Computed values

CHF3 adsorbed on a β-Si3N4(0001) surface terminated with 6.0 NH2 nm⁻² and 6.0 NH nm⁻², non-dissociative adsorption, θ = 0.67 nm⁻²
functional: ωB97M-V//r2SCAN+rVV10
remark: not checked against measurements
E_slab+ads − E_slab − E_ads,free: -0.48 eV

HfCl4-adsorbed slab of hydroxylated tetragonal SrTiO3(001), SrO-ended, with 3.3/nm² OH bridging pairs of Sr and 3.3/nm² lattice OH, non-dissociative adsorption, θ = 0.83 nm⁻²
functional: rev-vdW-DF2//r2SCAN+rVV10
remark: not checked against measurements; the real surface's reconstruction is left out; the surface is metastable, as it has a lower form; a bond of the surface opens
E_slab+ads − E_slab − E_ads,free: -3.61 eV

Si(nPr)Cl3 adsorbed on Si0.5Ge0.5(100)-(2×1), with one H on each dimer atom, non-dissociative adsorption, θ = 0.82 nm⁻²
functional: rev-vdW-DF2//r2SCAN+rVV10
remark: not checked against measurements; one random arrangement of the alloy
E_slab+ads − E_slab − E_ads,free: -0.41 eV

SiF4 on hydroxylated monoclinic HfO2(-111) with 2.3 terminal and 2.3 bridging OH per nm², non-dissociative adsorption, θ = 0.76 nm⁻²
functional: HSE06-D3//r2SCAN+rVV10
remark: not checked against measurements
E_slab+ads − E_slab − E_ads,free: -2.19 eV

N2O adsorbed on Si(100)-(2×1), with one Cl on each dimer atom, coverage 0.85 per nm², intact
functional: HSE06-D3//r2SCAN+rVV10
remark: not checked against measurements; at best metastable, as a reacted form is lower in r2SCAN+rVV10
E_slab+ads − E_slab − E_ads,free: -0.15 eV

AlHMe2 adsorbed on bare NiAl(110), coverage 1.08 per nm², intact
functional: vdW-DF2
remark: the same calculation in r2SCAN+rVV10 missed its lab check; partly dissociated, with a bond stretched by over 18%; counts from the monomer, though the vapour can be largely dimers
E_slab+ads − E_slab − E_ads,free: -0.96 eV

atomic Cl adsorbed on α-quartz SiO2(10-10) with 7.6 vicinal silanols per nm², coverage of 0.76 nm⁻²
functional: r2SCAN+rVV10
remark: this method missed its lab check
E_slab+ads − E_slab − E_ads,free: -0.47 eV
E_ads (vs. ½ Cl2): 0.84 eV

CH2CHCHCO/Ru(0001) adsorption system
functional: optB88-vdW//rev-vdW-DF2
remark: the same calculation in rev-vdW-DF2 missed its lab check
chemisorption or physisorption energy (negative if bound): -3.17 eV
ΔE_f (vs. CH4(g), H2O(g), H2(g)): 3.13 eV

MoCl5(ads) on H-precovered Mo(321) with an H areal density of 10.8 × 10^14 cm⁻², surface cell area 1.11 nm²
functional: RPBE//rev-vdW-DF2
remark: the same calculation in rev-vdW-DF2 missed its lab check on clean surfaces; the layer rearranges into a higher form than its reference, and a lower one may exist; it may split as it lands
chemisorption or physisorption energy (negative if bound): -2.62 eV

atomic F adsorbed on Ni-terminated δ-Ni2Si(100) (axes b < a < c)
functional: rev-vdW-DF2
remark: this method missed its lab check
chemisorption or physisorption energy (negative if bound): -4.71 eV
E_f (vs. HF(g), H2(g)): -0.82 eV

SiCl4(ads) on clean Re(0001), non-dissociative adsorption, θ = 0.95 nm⁻²
functional: rev-vdW-DF2
remark: the same calculation in r2SCAN+rVV10 missed its lab check; at best metastable, as a reacted form is lower in r2SCAN+rVV10
E_slab+ads − E_slab − E_ads,free: -0.63 eV

HfCp(NMe2)3 adsorbed on a free monolayer of h-BN, non-dissociative adsorption, θ = 0.74 nm⁻²
functional: r2SCAN+rVV10
remark: not checked against measurements
E_slab+ads − E_slab − E_ads,free: -0.66 eV